- MgCd3S3Se(11-20) surface (P3m1), film thickness 10.4 Å: HSE06 hybrid DFT ionization energy 6.47 eV
- MnPd2O6 (P-31m), 2D form, 1L nanosheet: HSE12 ionization energy 9.76 eV
- Be2SnSiP4(100) surface (I-4), film thickness 13.1 Å: r2SCAN meta-GGA ionization energy 5.15 eV
- KCl2(010) surface (C2/m), film thickness 8.7 Å: HSE06 hybrid DFT ionization energy 6.80 eV
- ThNI (thorium nitride iodide), Br incorporated on the I sublattice in a sheet, x_Br = 12.5%: HISS+SOC ionization energy 6.73 eV
- Cs2RbGaF6(110) surface (Fm-3m), film thickness 12.9 Å: rev-vdW-DF2 ionization energy 6.95 eV
- CdSiP2 (cadmium silicon phosphide) (I-42d), (110) surface, film thickness 6.0 Å: r²SCAN+D4 ionization energy 5.51 eV
- ThNAt (P4/nmm), sheet, 3 layers: r²SCAN+rVV10 ionization energy 5.81 eV